Computed values

According to LAK on r²SCAN geometries, an O atom (bonded to 2 Ga and 1 Zn at 1.84 to 2.02 Å) in a-InGaZnO4 cooled at a rate of 270 × 10¹² K/s (defect-free, quenched sample 5) (remark: such values missed their lab check; a learned potential made the glass) has a C_Q(¹⁷O) of 2.83 MHz.
At the scalar-relativistic r²SCAN level, a neutral Be atom interacting with a neutral Si atom in vacuum (lowest electronic state found, spin-unrestricted) shows a net unpaired electron count at an internuclear distance of 0.25 Å of 0.00, a net unpaired electron count at an internuclear distance of 0.3 Å of 2, a net unpaired electron count at an internuclear distance of 0.35 Å of 2, a net unpaired electron count at an internuclear distance of 0.4 Å of 2, a net unpaired electron count at an internuclear distance of 0.45 Å of 2 and a net unpaired electron count at an internuclear distance of 0.5 Å of 2.